- Co2 Hf1 Sc2 Zr2 (P1): WC (remark: doubtful: it includes the strain energy of another functional's geometry) ΔE_mix vs. C2/m Sc₂Zr₃Co₂ and C2/m Sc₂Hf₃Co₂ 2.011 meV/atom